First-principles data

[r2SCAN+U shifted to the HSE06 gap] trigonal MnInB2F8 (P-3m1): refractive index in the long-wavelength limit = 1.87, high-frequency dielectric constant = 3.51, static electronic birefringence = 0.942, birefringence at 589 nm = 0.547, E_onset (direct absorption, α = 1/μm) = 1.45 eV, computed onset–gap separation (E_onset − E_gap) = 0.76 eV
[r2SCAN shifted to the HSE06 gap] orthorhombic InO2H (Pnnm): refractive index in the long-wavelength limit = 1.91, high-frequency dielectric constant = 3.64, n(589 nm) = 1.94, static electronic birefringence = 0.024, birefringence at 589 nm = 0.029, V_d = 34
[r2SCAN+U shifted to the HSE06 gap] FeBrO2 (P2/c): refractive index in the long-wavelength limit = 2.80, high-frequency dielectric constant = 7.87, n(589 nm) = 3.18, static electronic birefringence = 0.983, birefringence at 589 nm = 1.190, E_onset (direct absorption, α = 1/μm) = 1.29 eV
[r2SCAN+rVV10 shifted to the HSE06 gap] monoclinic Hg2As3Cl (C2/c): refractive index in the long-wavelength limit = 3.26, high-frequency dielectric constant = 10.7, n(589 nm) = 4.31, static electronic birefringence = 0.260, birefringence at 589 nm = 0.840, E_onset (direct absorption, α = 1/μm) = 1.95 eV